r2SCAN, initial state alone gives Ca1 Ge1 in I4₁/amd, no. 141 (element: Ca) a mean initial-state estimate of the Ca 2p3/2 binding energy of 345.20 eV and a range of the initial-state estimates of Ca 2p3/2 over the sites of 0.00 eV.